Calculated properties

ordered PbS$_{0.5}$Se$_{0.375}$Te$_{0.125}$ (P$\bar{1}$, #2), neutral Te-on-Pb antisite defect ($\mathrm{Te_{Pb}}$) (site 1 of 4), simulation box of 32 atoms; evGW@r²SCAN; calculated width of the largest electronic gap close to E$_F$ 0.398 eV; calculated energy gap between occupied and unoccupied states 0.398 eV
Hf$_6$In$_2$S (111) surface (Fm$\bar{3}$m, #225), thickness t = 15.8 Å; PBEsol; vacuum work function 4.09 eV